formula, space group, functional, volume [Å³/atom]
Ir6WTa, #123, LDA, 14.3